DFT results

Task: estimate the r2SCAN meta-GGA result for the Hf-Ta-Ni compound Hf$_2$TaNi$_4$ [I4/mmm].
Answer: ρ 12.48 g/cc, cohesive energy 5.88 eV per atom and electronic DOS g(E$_F$) 0.46 per eV per atom